According to r2SCAN+rVV10//rev-vdW-DF2, the reaction MoCp2* + H* → Mo(Cp)* + CpH* on Si-terminated Mo5Si3(110) (remark: this method puts whole depositions too far uphill) has an energy change of the surface reaction, each species adsorbed on its own of -0.91 eV. According to rev-vdW-DF2, HCOOH* dissociation to CHOH* and O* on the Ir(111) surface at a Cp precoverage of 1.9 nm⁻² (slab cell with a surface area of 1.61 nm²) (remark: this method missed its lab check on clean surfaces' barriers; the layer has a lower arrangement that the search missed; any barrier to entering the layer is left out) has a transition-state level on the energy profile, with the gas-phase reactant as zero of 0.17 eV. According to r2SCAN+rVV10, strontium and germanium co-doped zinc blende AlN, 8.33 at.% Sr and 8.33 at.% Ge on the cation sublattice (no applied stress, one SQS realization with cell contents Al₄₀Sr₄Ge₄N₄₈) has a Bader charge of Al (average) of 2.49 e, a Bader charge of Ge (average) of 2.00 e, a Bader charge of Sr (average) of 1.40 e and a Bader charge of N (average) of -2.35 e. At the ωB97M-V/SMD//B3LYP-D4 level, the aqueous-phase hydrolysis of the Ge-Si linkage by water in the GeH₂(SiH₃)-SiH₃ cluster representing SiGe (6 additional explicit water molecules, pure water, direct pathway without an adduct) (remark: this method missed its lab check; in ωB97M-V/SMD it lies below a neighboring minimum, so is no barrier from that side) shows a Gibbs free energy of TS2 (2 H transfers) relative to the separated reactants at 25 °C of 178.4 kJ mol⁻¹. At the r2SCAN on HSE06 geometries level, V_O-La_Al in alpha-alumina (charge -1, spin 1/2, about C1 symmetry, nucleus: O with 4 Al at 1.85 to 2.08 Å, 2.95 Å from the atom with the most spin) (remark: in a test radical the isotropic part was over 25% off the all-electron value) shows an isotropic ¹⁷O hyperfine constant A_iso of -32.8 MHz and an axial component of the ¹⁷O hyperfine tensor, (A∥ − A_iso)/2 of -3.89 MHz. At the HSE06 on r2SCAN+rVV10 geometries level, layered hexagonal ZnO (flatness imposed) with an S content of 8.33% on the anion sublattice (variable-cell relaxation to zero stress, Zn₄₈O₄₄S₄ supercell) (remark: not checked against measurements) shows a total energy difference with respect to the wurtzite phase of 171.1 meV per formula unit. At the PBEsol on HSE06 geometries level, a Ga dangling bond (backed by three N) with added Cl (charge 0; 0.1 Å into the amorphous SiO2 from the interface at the Ga face (0001) of GaN; nearest its centre are Cl at 1.2 Å, Ga at 1.2 Å and N at 2.1 Å) in a stack of SiO₂ on the polar planes of GaN (remark: atoms' shifts narrowly missed their lab check; one small model of the interface) shows an initial-state contribution to the defect-induced Ga 2p binding-energy shift of an atom 1.2 Å from the defect's center of 1.06 eV, an initial-state contribution to the defect-induced N 1s binding-energy shift of an atom 2.1 Å from the defect's center of 0.31 eV, an initial-state contribution to the defect-induced Ga 2p binding-energy shift of an atom 2.4 Å from the defect's center of 0.07 eV, an initial-state contribution to the defect-induced N 1s binding-energy shift of an atom 2.4 Å from the defect's center of 0.20 eV, an initial-state contribution to the defect-induced Ga 2p binding-energy shift of an atom 2.8 Å from the defect's center of 0.11 eV and an initial-state contribution to the defect-induced O 1s binding-energy shift of an atom 2.9 Å from the defect's center of -1.20 eV. At the r2SCAN+rVV10 level, wurtzite ZnO co-doped with Li (16.7% of cation sites) and Ga (16.7% of cation sites) (no applied stress, one SQS realization with cell contents Zn₃₂Li₈Ga₈O₄₈) (remark: not checked against measurements) shows a lattice parameter a of 3.203 Å and a lattice constant c of 5.126 Å.